Calculated properties

[PET-MAD-S 1.6 (machine-learned potential)] SrYSb (I4/mmm, no. 139): VRH shear modulus G = 25.64 GPa, E_VRH = 63.44 GPa, single-crystal elastic constant C11 = 66.37 GPa, single-crystal elastic constant C12 = 23.96 GPa, single-crystal elastic constant C13 = 23.99 GPa, single-crystal elastic constant C33 = 88.13 GPa
[r2SCAN] stannite Cu2HgSiTe4 (I-42m), Cd substituting for Hg, 1 in 5: lattice constant a = 6.147 Å, c-axis length = 11.86 Å, mean distance between the dopant and its 4 nearest neighbours = 2.841 Å, per-atom volume change ΔV/V0 = 0.019 %
[r²SCAN+rVV10] α-GeSe, Zn on the Ge site, site fraction 1/16: lattice constant a = 11.04 Å, unit-cell edge length b = 3.801 Å, c-axis length = 4.573 Å, mean distance between the dopant and its 3 nearest neighbours = 2.374 Å, per-atom volume change ΔV/V0 = 0.833 %
[LDA] CaIrGaAl (11-20) surface (R3m, no. 160), 12.8 Å thick film: mean density of states in a window of roughly ±0.2 eV centred on EF = 0.469 states/eV per atom
[SG4] BaMg2Au, (001) surface slab, ≈13-Å-thick layer with the outermost Mg substituted by Cd, indices in the ordered crystal's lattice basis: work function φ = 3.3 eV
[PBEsol] URuSn (P-62m, no. 189): E_form = -0.2 eV per atom
[r2SCAN] PtNi8 (100) surface (I4/mmm, no. 139), 15.0 Å thick film: total magnetic moment per atom = 0.7 Bohr magnetons per atom
[r2SCAN] Ba4As2O (100) surface (I4mm, no. 107), 10.1 Å thick film: E_vac − E_CBM = 1.3 eV
[r2SCAN] Ta4AlGe (I422, no. 97), Bi on the Ge site, site fraction 1/4: lattice constant a = 6.329 Å, c-axis length = 5.193 Å, mean distance between the dopant and its 10 nearest neighbours = 2.799 Å, per-atom volume change ΔV/V0 = 2.911 %
[rev-vdW-DF2] HfPt3Pd4 (010) surface (Immm, no. 71), 4.0 Å thick film (remark: doubtful: it includes the strain energy of another functional's geometry): surface energy σ = 2.2 J/m²
[r²SCAN+SOC] ZrTiMoPd (110) surface (F-43m, no. 216), 9.1 Å thick film: mean density of states in a window of roughly ±0.2 eV centred on EF = 0.767 states/eV per atom
[Stillinger-Weber (force field)] Hg2Zn3Te5 (I-4m2, no. 119): atomic volume = 30 Å³ per atom
[PET-OMat-S (machine-learned potential)] PdNi2Ge2 (Pm, no. 6): atomic volume = 14 Å³ per atom
[PBEsol] Zr4C3Si (P63/mmc), neutral Si vacancy, 64-atom cell, from the pure elements (remark: doubtful): defect formation energy = 2.2 eV
[optB88-vdW] G-phase Ti6Co7Al16, Cu on the Co site (site 1 of 2), site fraction 1/7: mean density of states in a window of roughly ±0.4 eV centred on EF = 0.614 states/eV per atom
[BLYP] Hf2TiPt2NiAl3 (Amm2, no. 38): E_form = -0.9 eV per atom